With binary-encounter-Bethe (BEB) theory on G0W0 levels//ωB97X-D3(BJ), we obtain for gaseous Cu(OMe) (name: methoxocopper) (remark: not checked against measurements) a total electron ionization (EI) cross-section maximum of 9.39 Å² and an energy of the electron-impact ionisation cross-section maximum of 96 eV.

Calculations on gaseous ReH (name: rhenium monohydride) with binary-encounter-Bethe (BEB) theory on G0W0 levels//ωB97X-D3(BJ) (remark: not checked against measurements) yield a total electron ionization (EI) cross-section maximum of 7.81 Å² and an energy of the electron-impact ionisation cross-section maximum of 56 eV.

With binary-encounter-Bethe (BEB) theory on G0W0 levels//ωB97X-D3(BJ), we obtain for gaseous Cd(OH) (name: hydroxocadmium) (remark: this method missed its lab check) a total electron ionization (EI) cross-section maximum of 7.18 Å².

With binary-encounter-Bethe (BEB) theory on Hartree-Fock orbitals with an ωB97M-V threshold, we obtain for gaseous S(NMe2)2 (name: bis(dimethylamido)sulfur) (remark: this method missed its lab check) a total electron ionization (EI) cross-section maximum of 18.8 Å².

With binary-encounter-Bethe (BEB) theory on G0W0 levels//ωB97X-D3(BJ), we obtain for gaseous AlH2(CF3) (name: dihydrido(trifluoromethyl)aluminium) (remark: this method missed its lab check) a total electron ionization (EI) cross-section maximum of 8.54 Å².

Calculations on gaseous TaF2Cl3 (name: trichlorodifluorotantalum) with binary-encounter-Bethe (BEB) theory on G0W0 levels//ωB97X-D3(BJ) (remark: not checked against measurements) yield a total electron ionization (EI) cross-section maximum of 15.6 Å² and an energy of the electron-impact ionisation cross-section maximum of 82 eV.

With binary-encounter-Bethe (BEB) theory on G0W0 levels//ωB97X-D3(BJ), we obtain for gaseous NiCp2 (name: bis(cyclopentadienyl)nickel) (remark: not checked against measurements) a total electron ionization (EI) cross-section maximum of 28.0 Å² and an energy of the electron-impact ionisation cross-section maximum of 76 eV.

With binary-encounter-Bethe (BEB) theory on G0W0 levels//ωB97X-D3(BJ), we obtain for gaseous FeF2(CO)2 (name: dicarbonyldifluoroiron) (remark: not checked against measurements) a total electron ionization (EI) cross-section maximum of 11.7 Å² and an energy of the electron-impact ionisation cross-section maximum of 109 eV.

With binary-encounter-Bethe (BEB) theory on Hartree-Fock orbitals with an ωB97M-V threshold, we obtain for gaseous V(OH)(OEt)3 (name: triethoxo(hydroxo)vanadium) (remark: not checked against measurements) a total electron ionization (EI) cross-section maximum of 24.5 Å² and an energy of the electron-impact ionisation cross-section maximum of 86 eV.

Calculations on gaseous ZnCl (name: zinc monochloride) with binary-encounter-Bethe (BEB) theory on G0W0 levels//ωB97X-D3(BJ) (remark: this method missed its lab check) yield a total electron ionization (EI) cross-section maximum of 6.95 Å².

Calculations on gaseous PtI3 (name: platinum triiodide) with binary-encounter-Bethe (BEB) theory on G0W0 levels//ωB97X-D3(BJ) (remark: not checked against measurements) yield a total electron ionization (EI) cross-section maximum of 23.2 Å² and an energy of the electron-impact ionisation cross-section maximum of 58 eV.

Calculations on gaseous SiCl3(iPr-amd) (name: trichloro(N,N'-diisopropylacetamidinato)silane) with binary-encounter-Bethe (BEB) theory on Hartree-Fock orbitals with an ωB97M-V threshold (remark: this method missed its lab check) yield a total electron ionization (EI) cross-section maximum of 34.7 Å².

Calculations on gaseous Mo(NH2)3 (name: triamidomolybdenum) with binary-encounter-Bethe (BEB) theory on G0W0 levels//ωB97X-D3(BJ) (remark: not checked against measurements) yield a total electron ionization (EI) cross-section maximum of 15.5 Å² and an energy of the electron-impact ionisation cross-section maximum of 72 eV.

Calculations on gaseous AsBr2 (name: arsenic dibromide) with binary-encounter-Bethe (BEB) theory on G0W0 levels//ωB97X-D3(BJ) (remark: this method missed its lab check) yield a total electron ionization (EI) cross-section maximum of 12.8 Å².

With binary-encounter-Bethe (BEB) theory on G0W0 levels//ωB97X-D3(BJ), we obtain for gaseous Ir(MeCp)(cod) (name: (1,5-cyclooctadiene)(methylcyclopentadienyl)iridium) (remark: not checked against measurements) a total electron ionization (EI) cross-section maximum of 46.3 Å² and an energy of the electron-impact ionisation cross-section maximum of 69 eV.

Calculations on gaseous N(OH) (name: hydroxonitrogen) with binary-encounter-Bethe (BEB) theory on Hartree-Fock orbitals with an ωB97M-V threshold (remark: this method missed its lab check) yield a total electron ionization (EI) cross-section maximum of 3.30 Å².

With binary-encounter-Bethe (BEB) theory on G0W0 levels//ωB97X-D3(BJ), we obtain for gaseous BH2Br (name: bromoborane) (remark: this method missed its lab check) a total electron ionization (EI) cross-section maximum of 6.92 Å².

Calculations on gaseous SiHEt3 (name: triethylsilane) with binary-encounter-Bethe (BEB) theory on Hartree-Fock orbitals with an ωB97M-V threshold (remark: this method missed its lab check) yield a total electron ionization (EI) cross-section maximum of 20.4 Å².

With binary-encounter-Bethe (BEB) theory on G0W0 levels//ωB97X-D3(BJ), we obtain for gaseous HfCp(NMe2)3 (name: (cyclopentadienyl)tris(dimethylamido)hafnium) (remark: not checked against measurements) a total electron ionization (EI) cross-section maximum of 44.2 Å² and an energy of the electron-impact ionisation cross-section maximum of 71 eV.

With binary-encounter-Bethe (BEB) theory on Hartree-Fock orbitals with an ωB97M-V threshold, we obtain for gaseous ClO2F (name: fluorodioxochlorine) (remark: this method missed its lab check) a total electron ionization (EI) cross-section maximum of 5.69 Å².

With binary-encounter-Bethe (BEB) theory on G0W0 levels//ωB97X-D3(BJ), we obtain for gaseous Ta(tBu)Cl4 (name: (tert-butyl)tetrachlorotantalum) (remark: not checked against measurements) a total electron ionization (EI) cross-section maximum of 29.9 Å² and an energy of the electron-impact ionisation cross-section maximum of 70 eV.

Calculations on gaseous AlCpCl (name: chloro(cyclopentadienyl)aluminium) with binary-encounter-Bethe (BEB) theory on Hartree-Fock orbitals with an ωB97M-V threshold (remark: this method missed its lab check) yield a total electron ionization (EI) cross-section maximum of 16.7 Å².

With binary-encounter-Bethe (BEB) theory on G0W0 levels//ωB97X-D3(BJ), we obtain for gaseous SiH(NMe2) (name: (dimethylamido)hydridosilicon) (remark: this method missed its lab check) a total electron ionization (EI) cross-section maximum of 12.6 Å².

Calculations on gaseous FeOBr2 (name: dibromooxoiron) with binary-encounter-Bethe (BEB) theory on G0W0 levels//ωB97X-D3(BJ) (remark: not checked against measurements) yield a total electron ionization (EI) cross-section maximum of 12.6 Å² and an energy of the electron-impact ionisation cross-section maximum of 75 eV.

Calculations on gaseous LiI (name: lithium iodide) with binary-encounter-Bethe (BEB) theory on Hartree-Fock orbitals with an ωB97M-V threshold (remark: this method missed its lab check) yield a total electron ionization (EI) cross-section maximum of 9.42 Å².

Calculations on gaseous SbH(NHMe)2 (name: hydridobis(methylamido)antimony) with binary-encounter-Bethe (BEB) theory on Hartree-Fock orbitals with an ωB97M-V threshold (remark: this method missed its lab check) yield a total electron ionization (EI) cross-section maximum of 15.3 Å².

With binary-encounter-Bethe (BEB) theory on G0W0 levels//ωB97X-D3(BJ), we obtain for gaseous RhCp (name: (cyclopentadienyl)rhodium) (remark: not checked against measurements) a total electron ionization (EI) cross-section maximum of 20.8 Å² and an energy of the electron-impact ionisation cross-section maximum of 70 eV.

With binary-encounter-Bethe (BEB) theory on G0W0 levels//ωB97X-D3(BJ), we obtain for gaseous BF2(NH3) (name: amminedifluoroboron) (remark: this method missed its lab check) a total electron ionization (EI) cross-section maximum of 7.44 Å².

Calculations on gaseous CI3 (name: triiodomethyl radical) with binary-encounter-Bethe (BEB) theory on G0W0 levels//ωB97X-D3(BJ) (remark: this method missed its lab check) yield a total electron ionization (EI) cross-section maximum of 18.7 Å².

Calculations on gaseous AlH(SH) (name: hydrido(sulfanyl)aluminium) with binary-encounter-Bethe (BEB) theory on Hartree-Fock orbitals with an ωB97M-V threshold (remark: this method missed its lab check) yield a total electron ionization (EI) cross-section maximum of 8.14 Å².

With binary-encounter-Bethe (BEB) theory on G0W0 levels//ωB97X-D3(BJ), we obtain for gaseous AlBr3(OMe2) (name: tribromo(dimethyl ether)aluminium) (remark: this method missed its lab check) a total electron ionization (EI) cross-section maximum of 23.1 Å².

With binary-encounter-Bethe (BEB) theory on Hartree-Fock orbitals with an ωB97M-V threshold, we obtain for gaseous In(allyl)3 (name: tris(allyl)indium) (remark: this method missed its lab check) a total electron ionization (EI) cross-section maximum of 26.8 Å².